Simulation summary

Task: estimate the rev-vdW-DF2 result for the band of the O-H stretch of OH bonded to Hf and Si (one mode per cell) at the reacting site before the step O-HfCl2(OH)* + H2O → O-HfCl(OH)2* + HCl (earlier: HfCl4 binds at O-H and loses Cl as HCl, then H2O replaces the grafted group's Cl with OH, releasing HCl) on α-cristobalite SiO2(101) with a single-silanol density of 4.9 nm⁻² (1.6 nm² surface cell) (remark: such values missed their lab check in r2SCAN+rVV10).
Answer: harmonic wavenumber 3584 cm^-1